LiSn₂BiSe₄ [P2/m], neutral Bi-on-Li antisite, 32-atom cell, from the pure elements by HSE06 hybrid DFT (remark: doubtful: it includes the strain energy of another functional's geometry) -> ΔE_f 2.4 eV